Q: What does HSE06 give for a Cd<sub>Cu</sub> center in Cu<sub>2</sub>LaO<sub>4</sub> in #88 (substitution level 1/8)?
A: The net spin moment of the cell is 3 μB.

Q: What does PBEsol give for Be substituting for Sn in rutile SnO2 in P42/mnm (1 in 16) (remark: doubtful: the moment doesn't fit the electron count, so bands are partly filled on this k-mesh)?
A: The net spin moment of the cell is 1.549 μB and the largest spin moment on one atom is 0.348 μB.

Task: estimate the PBEsol result for a Cs<sub>Ba</sub> center in Ba<sub>2</sub>LaO<sub>6</sub>Ta in #12 (substitution level 1/8).
Answer: net spin moment of the cell 0.993 μB and largest spin moment on one atom 0.055 μB

Q: What does r2SCAN give for an As<sub>S</sub> center (site 5 of 6) in Cd<sub>2</sub>S<sub>3</sub>Zn in #8 (substitution level 1/18)?
A: The net spin moment of the cell is 1 μB and the largest spin moment on one atom is 0.324 μB.

Task: estimate the HISS result for a La<sub>Ba</sub> center in Ba<sub>2</sub>O<sub>6</sub>RuTi in #65 (substitution level 1/6).
Answer: net spin moment of the cell 5 μB and largest spin moment on one atom 1.315 μB

Task: estimate the LDA result for a neutral Br vacancy (site 2 of 2) in TiBr2 in C2/m (36-atom cell).
Answer: net spin moment of the cell 0.997 μB and largest spin moment on one atom 0.692 μB

Q: What does AM05 give for a V<sub>N</sub><sup>0</sup> center (site 2 of 3) in Al<sub>4</sub>N<sub>3</sub>P in #6 (32-site supercell) (remark: doubtful: the moment doesn't fit the electron count, so bands are partly filled on this k-mesh)?
A: The net spin moment of the cell is 0.611 μB and the largest spin moment on one atom is 0.050 μB.

Q: What does HSE12s give for a Bi<sub>Pt</sub> center (site 4 of 4) in Pt<sub>4</sub>S<sub>3</sub>Se<sub>7</sub>V in #8 (x_Bi = 12.5%) (remark: doubtful: the cells may differ in a second way, such as a distortion that only some of them made, so their differences needn't come from the stated change)?
A: The net spin moment of the cell is 2.93 μB and the largest spin moment on one atom is 1.882 μB.

Task: estimate the r2SCAN+rVV10 result for a V<sub>Hf</sub><sup>0</sup> center (next to 6 Se) in ordered Hf<sub>0.6</sub>Zr<sub>0.4</sub>S<sub>1.2</sub>Se<sub>0.8</sub> in #156 (45-site supercell) (remark: doubtful: the moment doesn't fit the electron count, so bands are partly filled on this k-mesh).
Answer: net spin moment of the cell 3 μB and largest spin moment on one atom 0.379 μB

Q: What does MGGAC give for Sb substituting for Se in Pb2SeTe in R3m (1 in 7) (remark: doubtful)?
A: The net spin moment of the cell is 0.465 μB and the largest spin moment on one atom is 0.083 μB.

Q: What does r2SCAN give for a V<sub>Na</sub><sup>0</sup> center in ordered Cs<sub>0.5</sub>Rb<sub>0.5</sub>NaS in #99 (48-site supercell) (remark: doubtful: the moment doesn't fit the electron count, so bands are partly filled on this k-mesh)?
A: The net spin moment of the cell is 0.683 μB and the largest spin moment on one atom is 0.114 μB.

Q: What does mBJ give for Ir substituting for W in Ba3W2O9 in R-3c (1 in 4)?
A: The net spin moment of the cell is 3 μB and the largest spin moment on one atom is 1.549 μB.

Task: estimate the r2SCAN result for an In<sub>Mn</sub><sup>0</sup> center in GeIn<sub>2</sub>MnO<sub>6</sub> in #146 (40-site supercell) (remark: doubtful: the moment doesn't fit the electron count, so bands are partly filled on this k-mesh).
Answer: net spin moment of the cell 14.99 μB and largest spin moment on one atom 4.277 μB

Task: estimate the SCAN+rVV10 result for a Ga<sub>Mg</sub> center in Mg<sub>6</sub>O<sub>8</sub>Ti in #225 (x_Ga = 16.7%) (remark: doubtful: the run may have ended in a false, metastable or unconverged electronic or spin state).
Answer: net spin moment of the cell 0.000 μB and largest spin moment on one atom 0.001 μB

Task: estimate the PBEsol result for Mg8C8GeN15 in R3m (close pair).
Answer: net spin moment of the cell 2 μB, largest spin moment on one atom 0.205 μB and interaction energy of the pair (negative for attraction) -2.656 eV

Q: What does PBEsol give for a Te<sub>Br</sub> center in AlBrH<sub>6</sub>O<sub>4</sub> in #15 (substitution level 1/4)?
A: The net spin moment of the cell is 1 μB and the largest spin moment on one atom is 0.360 μB.

Q: What does r2SCAN give for a scandium dopant on a nickel site in hexagonal perovskite BaNiO3 (1 in 6)?
A: The net spin moment of the cell is 1 μB and the largest spin moment on one atom is 0.089 μB.

Task: estimate the r2SCAN result for a Te<sub>Sb</sub> center in CsSbSn in #156 (substitution level 1/9) (remark: doubtful).
Answer: net spin moment of the cell 0.495 μB and largest spin moment on one atom 0.042 μB

Q: What does r2SCAN give for a V<sub>O</sub><sup>0</sup> center (2-fold site) in BaO<sub>6</sub>Ta<sub>2</sub> in #123 (36-site supercell) (remark: doubtful: the moment doesn't fit the electron count, so bands are partly filled on this k-mesh)?
A: The net spin moment of the cell is 1.412 μB and the largest spin moment on one atom is 0.110 μB.

Task: estimate the PBEsol result for a Sb<sub>Se</sub> center in CuFSeSr in #129 (substitution level 1/8) (remark: doubtful).
Answer: net spin moment of the cell 0.330 μB and largest spin moment on one atom 0.047 μB

Task: estimate the r2SCAN result for a neutral S vacancy in CsFeS2O8 in P-3 (36-atom cell) (remark: not the ground state; doubtful: two programs disagree under PBEsol).
Answer: net spin moment of the cell 15 μB

Q: What does PBEsol give for a Cl<sub>Te</sub> center in Ga<sub>2</sub>S<sub>2</sub>Te in #109 (substitution level 1/6) (remark: doubtful)?
A: The net spin moment of the cell is 0.110 μB and the largest spin moment on one atom is 0.014 μB.

Task: estimate the HSEsol result for a Sb<sub>Cr</sub> center in L12 CrPt<sub>3</sub> in #221 (substitution level 1/8) (remark: doubtful).
Answer: net spin moment of the cell 23.68 μB

Task: estimate the PBEsol result for a Fe<sub>Cu</sub> center (site 2 of 3) in AlCa<sub>2</sub>Cu<sub>4</sub>Ge<sub>3</sub> in #21 (substitution level 1/12) (remark: doubtful).
Answer: net spin moment of the cell 1.828 μB

Q: What does r2SCAN+rVV10 give for a Si<sub>Al</sub> center (site 2 of 2) in Al<sub>4</sub>GeO<sub>10</sub>Ti in #38 (x_Si = 12.5%)?
A: The net spin moment of the cell is 1 μB and the largest spin moment on one atom is 0.517 μB.

Q: What does rVV10 give for substitutional Be on the Ag site in orthorhombic AgC4N3 in Ima2 (1 in 4)?
A: The net spin moment of the cell is 1 μB and the largest spin moment on one atom is 0.062 μB.

Q: What does LDA give for a Rh<sub>Si</sub> center in Ba<sub>3</sub>O<sub>5</sub>Si in #140 (substitution level 1/4)?
A: The net spin moment of the cell is 1 μB and the largest spin moment on one atom is 0.527 μB.

Q: What does EV93 give for a Sn<sub>As</sub> center (site 1 of 3) in AlAs<sub>3</sub>BGa in #8 (substitution level 1/18) (remark: doubtful)?
A: The net spin moment of the cell is 0.331 μB and the largest spin moment on one atom is 0.072 μB.

Q: What does PBEsol+D3(BJ) give for a H<sub>i</sub><sup>0</sup> center in BPSe<sub>4</sub> in #82 (30-site supercell)?
A: The net spin moment of the cell is 1 μB and the largest spin moment on one atom is 0.182 μB.

Task: estimate the r2SCAN+D3(BJ) result for an Au<sub>Ti</sub> center in Ruddlesden–Popper O<sub>7</sub>Sr<sub>3</sub>Ti<sub>2</sub> in #139 (substitution level 1/8) (remark: doubtful).
Answer: net spin moment of the cell 0.111 μB and largest spin moment on one atom 0.053 μB

Q: What does LDA give for a Sn<sub>Mn</sub><sup>0</sup> center (site 1 of 2) in MgMn<sub>2</sub>O<sub>6</sub>Sn in #146 (40-site supercell)?
A: The net spin moment of the cell is 29 μB and the largest spin moment on one atom is 4.516 μB.

Q: What does GAM give for a Co<sub>Cr</sub> center in CrNa<sub>2</sub>ScSe<sub>4</sub> in #10 (substitution level 1/4)?
A: The net spin moment of the cell is 11.01 μB and the largest spin moment on one atom is 3.343 μB.